Relaxed structures from a DFT study of interstitial H near the interface of orthorhombic Hf0.5Zr0.5O2(100) on amorphous Al2O3

They can include metastable forms and reference structures, such as a clean host or a free molecule. Learned potentials proposed many of the starting structures, and made any amorphous part.

A periodic cell (Al54HHf25O181Zr25, charge -1), relaxed in HSE06:
286
Lattice="11.3069 0 0 0.0483 11.343 0 0 0 24.4208" pbc="T T T"
O 6.195 1.605 0.098
O 7.105 3.974 0.06
O 3.606 8.175 0.11
O 7.549 8.653 0.08
O 4.467 10.781 0.073
O 1.381 3.391 0.17
O 4.695 4.497 0.228
O 8.633 6.097 0.167
O 10.069 10.064 0.392
O 8.945 2.187 0.47
O 11.137 6.455 0.504
O 1.794 10.997 0.501
Zr 6.392 11.125 0.948
Zr 1.91 1.638 1.139
Zr 4.141 6.389 1.055
Zr 8.859 4.248 1.159
Zr 11.094 8.303 1.231
Hf 1.075 5.065 1.42
Hf 3.234 9.745 1.449
Hf 5.53 3.05 1.473
Hf 7.553 7.21 1.496
Hf 9.853 0.626 1.556
O 3.774 1.848 1.785
O 8.139 10.974 1.941
O 10.646 4.056 2.065
O 1.518 8.639 2.076
O 5.92 6.206 2.235
O 9.446 7.927 2.416
O 5.076 10.225 2.424
O 0.404 1.159 2.482
O 2.788 5.659 2.518
O 7.296 3.426 2.566
O 6.042 1.232 2.722
O 3.834 8.014 2.714
O 1.617 3.421 2.798
O 8.36 5.68 2.797
O 10.523 10.322 2.887
O 7.093 8.579 3.039
O 0.371 6.442 3.082
O 2.638 10.985 3.087
O 9.384 1.806 3.193
O 4.874 3.978 3.207
Zr 4.349 0.633 3.748
Zr 8.765 9.666 3.708
Zr 11.135 2.914 3.784
Zr 2.102 7.449 3.787
Zr 6.585 5.139 3.869
Hf 5.326 8.653 4.048
Hf 7.553 1.85 4.106
Hf 3.075 4.105 4.126
Hf 9.878 6.4 4.082
Hf 0.793 10.92 4.099
O 3.217 2.054 4.629
O 7.769 11.142 4.631
O 10.024 4.381 4.662
O 5.446 6.624 4.699
O 0.967 8.887 4.665
O 4.699 10.373 5.035
O 0.166 1.317 5.109
O 2.411 5.851 5.123
O 9.235 8.136 5.089
O 6.941 3.554 5.19
O 5.839 1.275 5.418
O 1.331 3.574 5.419
O 8.086 5.874 5.383
O 3.557 8.132 5.366
O 10.428 10.402 5.472
O 6.679 8.864 5.682
O 8.891 2.09 5.804
O 4.365 4.332 5.841
O 11.13 6.603 5.81
O 2.114 11.144 5.798
Zr 1.975 1.822 6.414
Zr 8.761 4.12 6.42
Zr 4.218 6.394 6.402
Zr 11.007 8.653 6.422
Zr 6.55 10.831 6.45
Hf 10.012 0.677 6.721
Hf 0.967 5.175 6.742
Hf 7.745 7.459 6.738
Hf 3.232 9.725 6.709
Hf 5.499 2.875 6.767
O 3.774 1.778 7.315
O 10.603 4.017 7.308
O 6.059 6.372 7.287
O 1.53 8.602 7.314
O 8.376 10.985 7.312
O 4.922 10.39 7.618
O 0.48 1.149 7.732
O 2.739 5.721 7.714
O 7.273 3.455 7.765
O 9.46 8.006 7.777
O 8.501 5.67 7.961
O 3.935 8.019 8.005
O 10.649 10.223 8.048
O 6.149 1.183 8.086
O 1.631 3.441 8.069
O 7.054 9.006 8.188
O 0.381 6.356 8.441
O 9.43 1.842 8.489
O 4.921 3.988 8.481
O 2.658 10.832 8.487
Zr 4.39 0.538 9.042
Zr 6.655 5.21 9.041
Zr 2.169 7.402 9.017
Zr 11.15 2.879 9.061
Zr 8.828 9.77 9.063
H 7.073 7.129 9.259
Hf 0.831 10.816 9.306
Hf 7.618 1.887 9.41
Hf 3.146 4.003 9.39
Hf 9.896 6.399 9.357
Hf 5.54 8.288 9.421
O 5.096 6.304 9.825
O 3.215 1.959 9.943
O 0.968 8.819 9.94
O 10.179 4.392 10.037
O 7.773 11.232 10.012
O 0.213 1.188 10.309
O 2.377 5.712 10.261
O 7.033 3.6 10.365
O 9.305 8.129 10.391
O 4.794 10.273 10.466
O 8.167 5.806 10.614
O 10.324 10.438 10.647
O 5.739 1.331 10.733
O 1.333 3.445 10.734
O 3.534 8.018 10.68
O 6.876 8.897 10.95
O 8.927 2.045 11.174
O 11.112 6.644 11.183
O 2.15 10.923 11.193
O 4.305 4.18 11.28
Zr 1.896 1.556 11.534
Zr 11.069 8.759 11.643
Zr 8.648 4.119 11.695
Zr 4.049 6.227 11.674
Zr 6.516 10.847 11.661
Hf 0.776 5.057 11.826
Hf 7.911 7.388 11.95
Hf 3.411 9.521 12.075
Hf 10.02 0.607 12.166
Hf 5.324 2.694 12.232
O 5.901 6.873 12.264
O 10.474 4.137 12.681
O 8.449 10.688 12.714
O 3.418 1.948 12.796
O 2.29 5.911 12.751
O 1.509 8.532 12.791
O 0.39 1.639 12.932
O 7.091 3.362 12.982
O 8.318 5.698 13.131
O 9.685 8.083 13.129
O 11.128 10.353 13.117
O 6.093 0.871 13.208
O 5.218 9.737 13.152
O 3.81 7.658 13.439
Al 5.629 7.813 13.847
O 7.397 8.244 13.809
O 9.431 1.994 13.916
O 2.894 10.415 13.886
Al 10.979 2.98 13.955
O 1.372 3.843 13.972
Al 2.089 7.158 14.054
Al 8.675 9.503 14.063
Al 2.894 2.883 14.216
O 4.4 3.804 14.153
Al 1.219 9.907 14.179
Al 7.918 2.727 14.379
O 0.299 6.381 14.513
Al 10.162 7.351 14.744
Al 6.408 0.306 14.832
Al 7.668 5.743 14.76
O 5.918 6.085 14.759
Al 4.219 9.926 15
Al 4.465 5.187 15.197
O 1.583 8.429 15.291
O 7.783 10.53 15.265
O 8.068 4.139 15.438
Al 0.955 4.961 15.413
O 2.75 5.823 15.375
O 10.023 9.047 15.406
O 7.003 1.786 15.494
O 5.287 8.515 15.475
O 2.403 2.053 15.581
O 10.79 3.873 15.604
O 0.786 10.961 15.634
O 8.907 6.601 15.749
O 5.076 11.294 15.802
Al 1.673 0.87 16.516
O 3.247 9.917 16.522
Al 11.023 9.949 16.576
Al 9.357 3.988 16.663
Al 2.209 8.631 16.948
O 4.449 4.901 16.952
Al 6.125 8.142 16.985
Al 8.225 10.29 16.955
Al 7.325 1.974 17.189
O 1.164 5.215 17.236
O 9.076 2.321 17.274
O 7.857 8.623 17.338
O 6.647 6.453 17.419
O 9.827 10.897 17.437
Al 2.917 5.657 17.471
Al 4.346 10.982 17.487
O 0.48 1.376 17.749
Al 8.553 6.873 17.677
O 7.318 0.282 17.759
O 3.079 7.375 17.781
O 0.714 9.156 17.81
O 2.783 0.59 17.872
O 6.442 3.215 17.881
Al 5.941 4.851 17.906
O 5.343 9.402 17.927
O 8.976 5.071 17.999
Al 10.12 1.199 18.183
O 10.326 7.136 18.268
Al 0.212 5.838 18.603
O 5.064 0.302 18.987
Al 1.639 1.066 19.179
O 3.1 5.332 19.3
Al 0.04 8.326 19.308
Al 6.886 0.094 19.468
O 1.207 6.986 19.496
Al 4.99 9.199 19.611
O 5.862 4.929 19.673
O 7.976 6.801 19.722
O 10.175 2.08 19.762
O 1.662 2.823 19.753
O 10.842 4.709 19.772
Al 3.048 7.229 19.762
O 3.216 9.186 19.84
O 4.984 7.462 19.869
Al 9.033 5.126 19.957
O 0.522 11.175 19.988
O 8.739 0.146 20.061
O 9.829 8.894 20.137
Al 3.035 3.871 20.248
O 4.436 2.829 20.338
O 8.115 3.685 20.316
Al 6.304 6.45 20.345
Al 4.44 1.071 20.434
O 6.789 1.626 20.355
Al 0.062 3.172 20.406
O 6.387 10.012 20.358
O 2.76 0.529 20.51
Al 6.267 3.373 20.488
Al 8.579 1.953 20.638
Al 2.051 10.226 20.747
Al 10.235 10.583 20.667
O 0.819 8.929 20.973
Al 8.905 7.69 21.146
O 9.317 5.983 21.562
O 3.033 7.163 21.807
O 2.489 4.289 21.936
O 4.989 0.294 21.959
O 7.736 8.708 22.023
O 0.193 2.747 22.118
O 6.417 6.25 22.08
Al 6.305 10.293 22.111
O 6.233 3.52 22.296
O 8.723 2.057 22.402
O 0.462 6.352 22.443
Al 0.263 8.11 22.414
O 2.778 10.084 22.412
O 10.283 10.554 22.419
Al 2.119 5.898 22.65
O 5.292 8.882 22.556
Al 3.59 8.545 22.804
Al 1.765 2.975 22.919
O 9.857 7.977 22.889
Al 3.621 0.14 23.092
Al 6.595 7.776 23.108
Al 10.055 5.991 23.296
O 2.709 1.597 23.378
Al 7.301 2.502 23.42
Al 10.165 2.465 23.422
Al 6.048 4.982 23.415
Al 8.834 9.573 23.41
O 7.407 10.856 23.398
O 10.029 4.217 23.778
O 0.799 8.935 23.837
Al 0.223 10.673 23.832
O 11.108 1.092 24.235
O 5.917 6.685 24.332
O 2.42 5.826 24.374

A periodic cell (Al54HHf25O181Zr25, charge -1), relaxed in HSE06:
286
Lattice="11.3069 0 0 0.0483 11.343 0 0 0 24.4208" pbc="T T T"
O 6.172 1.607 0.1
O 7.095 3.972 0.074
O 3.596 8.171 0.117
O 7.551 8.628 0.071
O 4.469 10.753 0.087
O 1.378 3.375 0.172
O 4.678 4.486 0.215
O 8.625 6.081 0.159
O 10.068 10.044 0.415
O 8.915 2.167 0.463
O 11.125 6.433 0.49
O 1.802 10.984 0.512
Zr 6.369 11.141 0.98
Zr 1.893 1.619 1.148
Zr 4.139 6.392 1.061
Zr 8.864 4.238 1.152
Zr 11.076 8.266 1.243
Hf 1.076 5.046 1.414
Hf 5.516 3.059 1.464
Hf 7.542 7.198 1.492
Hf 3.248 9.731 1.482
Hf 9.827 0.58 1.588
O 3.764 1.815 1.802
O 8.1 10.944 1.959
O 10.65 4.037 2.065
O 1.513 8.638 2.071
O 5.932 6.12 2.198
O 9.406 7.933 2.409
O 0.396 1.125 2.493
O 2.784 5.647 2.519
O 5.052 10.272 2.482
O 7.292 3.435 2.56
O 6.042 1.25 2.719
O 3.877 8.007 2.715
O 1.623 3.401 2.796
O 8.373 5.666 2.786
O 0.351 6.429 3.033
O 7.008 8.525 3.05
O 10.43 10.343 2.962
O 2.626 10.957 3.123
O 9.383 1.83 3.18
O 4.871 3.945 3.22
Zr 4.34 0.628 3.727
Zr 11.148 2.883 3.779
Zr 6.598 5.12 3.846
Zr 2.092 7.432 3.751
Zr 8.641 9.605 3.791
Hf 7.565 1.894 4.079
Hf 3.08 4.092 4.141
Hf 9.899 6.362 4.066
Hf 0.756 10.866 4.107
Hf 5.301 8.598 4.22
O 3.197 2.027 4.636
O 0.858 8.843 4.609
O 7.797 11.252 4.628
O 10.02 4.34 4.661
O 5.407 6.585 4.653
O 0.155 1.278 5.123
O 2.413 5.82 5.12
O 9.315 8.067 5.065
O 6.951 3.564 5.193
O 4.738 10.389 5.166
O 3.313 8.161 5.268
O 5.815 1.326 5.384
O 1.325 3.534 5.421
O 8.097 5.856 5.367
O 10.404 10.377 5.528
O 7.057 9.05 5.563
O 8.878 2.079 5.832
O 4.364 4.326 5.846
O 11.162 6.546 5.803
O 2.123 11.077 5.826
H 5.201 8.216 6.251
Zr 1.974 1.757 6.392
Zr 8.771 4.113 6.415
Zr 4.248 6.49 6.394
Zr 11.034 8.618 6.397
Zr 6.56 10.958 6.375
Hf 9.994 0.643 6.733
Hf 5.496 2.919 6.745
Hf 1.011 5.147 6.72
Hf 7.772 7.45 6.698
Hf 3.321 9.674 6.737
O 3.795 1.745 7.312
O 10.6 4.009 7.315
O 6.118 6.243 7.252
O 1.533 8.625 7.322
O 8.327 10.908 7.359
O 0.474 1.128 7.735
O 2.76 5.706 7.719
O 7.281 3.439 7.758
O 9.515 7.976 7.752
O 5.101 10.233 7.808
O 6.156 1.189 8.048
O 8.477 5.693 7.986
O 1.632 3.412 8.066
O 3.85 7.997 8.064
O 10.643 10.223 8.082
O 0.388 6.319 8.446
O 7.156 8.562 8.396
O 9.431 1.813 8.499
O 4.926 3.992 8.511
O 2.721 10.836 8.489
Zr 4.407 0.603 9.036
Zr 11.133 2.889 9.046
Zr 6.642 5.18 9.001
Zr 2.106 7.396 9.024
Zr 8.858 9.736 9.081
Hf 9.897 6.407 9.348
Hf 0.854 10.828 9.289
Hf 7.626 1.873 9.41
Hf 3.118 4.029 9.361
Hf 5.394 8.602 9.402
O 5.396 6.562 9.829
O 0.958 8.838 9.947
O 3.227 1.991 9.955
O 10.104 4.394 10.013
O 7.743 11.197 9.996
O 0.227 1.204 10.296
O 7.06 3.608 10.341
O 2.464 5.746 10.256
O 9.318 8.134 10.412
O 8.085 5.904 10.546
O 4.763 10.351 10.521
O 5.762 1.365 10.725
O 1.328 3.496 10.726
O 3.543 8.076 10.692
O 10.322 10.452 10.655
O 6.811 8.916 10.986
O 8.916 2.046 11.176
O 4.387 4.26 11.243
O 11.148 6.64 11.179
O 2.138 10.942 11.204
Zr 1.891 1.576 11.523
Zr 8.64 4.173 11.649
Zr 4.114 6.297 11.643
Zr 11.073 8.778 11.655
Zr 6.533 10.88 11.696
Hf 0.811 5.074 11.885
Hf 7.887 7.432 11.958
Hf 3.405 9.557 12.123
Hf 10.023 0.627 12.172
Hf 5.33 2.742 12.223
O 5.915 6.869 12.342
O 10.465 4.149 12.663
O 2.361 5.945 12.74
O 8.449 10.7 12.72
O 3.42 1.993 12.773
O 1.515 8.555 12.804
O 0.397 1.661 12.925
O 7.105 3.391 12.963
O 8.321 5.722 13.097
O 9.687 8.098 13.131
O 11.127 10.368 13.129
O 6.106 0.917 13.215
O 5.22 9.796 13.197
O 3.826 7.717 13.453
O 7.402 8.269 13.831
O 9.441 1.989 13.911
Al 10.975 2.998 13.943
O 1.374 3.887 13.923
Al 5.64 7.822 13.894
O 2.883 10.449 13.918
Al 2.117 7.177 14.056
Al 8.686 9.52 14.08
Al 2.892 2.913 14.2
O 4.412 3.812 14.155
Al 1.211 9.922 14.202
Al 7.924 2.731 14.356
O 0.315 6.388 14.48
Al 7.687 5.747 14.743
Al 10.178 7.365 14.741
Al 6.406 0.323 14.838
O 5.936 6.091 14.794
Al 4.225 9.944 15.018
Al 4.477 5.191 15.207
O 1.589 8.435 15.302
O 7.787 10.549 15.273
O 8.1 4.145 15.409
Al 0.968 4.977 15.407
O 2.759 5.83 15.366
O 10.04 9.058 15.408
O 7.017 1.801 15.488
O 5.291 8.53 15.504
O 2.345 2.105 15.561
O 10.81 3.881 15.591
O 0.784 10.976 15.649
O 8.921 6.608 15.735
O 5.075 11.318 15.815
Al 1.661 0.904 16.516
O 3.255 9.925 16.54
Al 11.025 9.961 16.594
Al 9.371 3.989 16.653
O 4.446 4.907 16.96
Al 6.129 8.15 17.012
Al 2.215 8.639 16.962
Al 8.22 10.301 16.965
Al 7.337 1.984 17.184
O 1.167 5.231 17.23
O 9.087 2.326 17.272
O 7.863 8.629 17.34
O 6.652 6.461 17.437
O 9.823 10.901 17.447
Al 2.919 5.662 17.488
Al 4.347 10.999 17.502
Al 8.559 6.877 17.682
O 7.314 0.295 17.762
O 0.473 1.381 17.76
O 3.086 7.379 17.787
O 0.719 9.164 17.821
O 2.786 0.625 17.859
O 6.453 3.231 17.856
Al 5.942 4.858 17.913
O 5.352 9.417 17.946
O 8.994 5.075 17.988
Al 10.114 1.2 18.202
O 10.33 7.146 18.267
Al 0.211 5.844 18.603
O 5.06 0.319 18.998
Al 1.639 1.069 19.182
O 3.099 5.333 19.309
Al 0.042 8.331 19.317
Al 6.881 0.104 19.473
O 1.209 6.99 19.495
Al 4.992 9.202 19.629
O 5.861 4.926 19.679
O 7.983 6.797 19.721
O 10.176 2.091 19.771
O 1.663 2.825 19.758
O 10.847 4.712 19.774
Al 3.049 7.233 19.777
O 3.216 9.187 19.849
O 4.989 7.463 19.872
Al 9.037 5.126 19.959
O 0.519 11.177 19.995
O 8.746 0.154 20.053
O 9.829 8.896 20.143
O 8.115 3.688 20.314
Al 3.035 3.871 20.258
Al 6.31 6.448 20.347
O 6.79 1.632 20.361
O 4.437 2.832 20.356
Al 0.066 3.176 20.418
O 6.385 10.027 20.37
O 2.759 0.526 20.506
Al 4.438 1.074 20.453
Al 6.269 3.376 20.51
Al 8.579 1.958 20.643
Al 10.232 10.584 20.681
Al 2.048 10.227 20.757
O 0.818 8.928 20.981
Al 8.907 7.689 21.156
O 9.317 5.977 21.563
O 3.032 7.16 21.81
O 2.486 4.284 21.943
O 4.981 0.292 21.976
O 7.73 8.707 22.02
O 0.197 2.731 22.126
O 6.422 6.243 22.08
Al 6.303 10.295 22.128
O 6.246 3.513 22.311
O 8.727 2.048 22.402
O 0.46 6.347 22.437
Al 0.259 8.105 22.422
O 2.773 10.081 22.42
O 10.279 10.549 22.434
O 5.287 8.878 22.553
Al 2.117 5.895 22.654
Al 3.586 8.543 22.815
Al 1.77 2.964 22.924
O 9.851 7.972 22.886
Al 3.619 0.126 23.116
Al 6.59 7.771 23.105
Al 10.051 5.978 23.294
O 2.709 1.586 23.387
Al 10.164 2.441 23.432
Al 7.319 2.489 23.449
Al 6.045 4.976 23.42
Al 8.825 9.566 23.423
O 7.404 10.85 23.416
O 10.027 4.198 23.776
O 0.788 8.919 23.85
Al 0.222 10.657 23.856
O 11.098 1.075 24.263
O 5.898 6.685 24.324
O 2.414 5.822 24.377
